Computed values

At the PBEsol level, TiV2NbO8 [Pm] shows an average distance between V and its 5 nearest neighbours of 1.883 angstrom.

At the r2SCAN level, MgTaVO6 [Cm] shows an average distance between V and its 5 nearest neighbours of 1.849 angstrom and an average distance between Ta and its 5 nearest neighbours of 1.952 angstrom.

At the HSE06+D3 level, Nb3VO10 [Pm] shows an average distance between V and its 5 nearest neighbours of 1.842 angstrom and an average distance between Nb and its 5 nearest neighbours of 1.952 angstrom.